Calculated properties

Formula & Space group & Theory & Result \\
\hline
K2NiF4-type calcium orthogermanate & - & r2SCAN meta-GGA & elastic shear modulus 96 GPa; Young's modulus 239 GPa \\
tricadmium silicate (Cd$_{3}$SiO$_{5}$) & P-43m & r2SCAN meta-GGA & cell volume per atom 12.9 Å^3/atom \\